Simulation summary

| Crystal | Symmetry | Theory | Result |
|---|---|---|---|
| Na2LiPS4 | I-42m | r²SCAN+rVV10 | enthalpy of formation -1.06 eV atom⁻¹ |
| In9 Th7 | I4/mmm | GGA-PBE | magnetization M 0.00 μB per atom |
| In2 Mg1 Te3 | P3m1 | r²SCAN+rVV10 | theoretical smallest valence-to-conduction band separation at the same k-point 0.56 eV |
| Au5 Sr1 | F$\bar{4}$3m | r²SCAN | flat-surface absorptance averaged over the solar spectrum 40 %; localised surface plasmon Q factor (−ε$_1$/ε$_2$) for 633 nm light 0.41; 633 nm reflectivity 61 %; light transmittance τ$_v$ of a layer of thickness 10 nm under daylight illumination 28 %; polarization contrast in reflectance at 633 nm 0 points; E$_p$,mid/E$_p$,max of the three principal plasma energies 1 |